compound; symmetry; case; observed; method; result
Sr2GaAl; R3m; -; -; DFT-r2SCAN; "density 3.18 g/cm³; energy above competing phases 9 meV/atom; cohesive energy 2.88 eV/atom; states at Fermi level 0.35 per eV per atom"
Na2Cr2O7; P-1; -; -; G0W0@r2SCAN; "calculated least direct gap by G0W0 with spin-orbit coupling 5.32 eV; calculated excess of the least direct gap over the band gap by G0W0 with spin-orbit coupling 0.05 eV"
Ni4GeP; No. 62; (110) surface plane, treated as non-magnetic; -; DFT-r2SCAN; work function 4.89 eV
La2Th2CN3; No. 166; -; -; DFT-r2SCAN; formation energy -1.35 eV/atom
V5O12; No. 14; -; -; r2SCAN+U; "density 2.97 g/cm³; energy above competing phases 28 meV/atom"
Hg5Cd5Te2S8; No. 5; -; -; r2SCAN+rVV10; bulk modulus 57 GPa
ordered Mg0.5Zn0.5As; No. 29; -; -; r2SCAN+rVV10; "shear modulus 32 GPa; Young's modulus 82 GPa"
LuVO4; C2/m; -; LuVO4 (zircon-type, I41/amd): density 6.266 g/cm³ (single crystal, 296 K, X-ray density, single-crystal X-ray diffraction); r2SCAN+rVV10; "density 7.29 g/cm³; cohesive energy 6.69 eV/atom"
CaZrSb; No. 139; -; -; r2SCAN+rVV10; "density 5.27 g/cm³; energy above competing phases 72 meV/atom; cohesive energy 4.54 eV/atom; states at Fermi level 0.78 per eV per atom"
Sr23O22(O2)2; No. 123; -; -; DFT-r2SCAN; "mean surface energy of the equilibrium shape 0.33 J/m²; share of the equilibrium shape on its main form of face 62 %; flatness of the equilibrium shape 3.26; elongation of the equilibrium shape 1; sphericity of the equilibrium shape 0.68; formation energy of a 5 nm particle -2.710 eV per atom"
LiBi4S7; No. 8; (201) surface plane; -; r2SCAN+rVV10; surface energy 0.29 J/m2
Cu2Nb2Se3S; P21/m; -; -; DFT-HSE06; "calculated least direct gap 0.11 eV; calculated band gap with spin-orbit coupling 0.00 eV"
Ac2O3; No. 62; -; -; DFT-HSE06; calculated band gap 3.81 eV
Y2OsPtAl2; Pmc21; (010) surface; -; DFT-r2SCAN; work function 2.92 eV
La3CuO; No. 63; -; -; DFT-r2SCAN; formation energy -1.25 eV/atom
Na2HfTeO6; P-31c; -; -; DFT-r2SCAN; volume 13.6 Å³/atom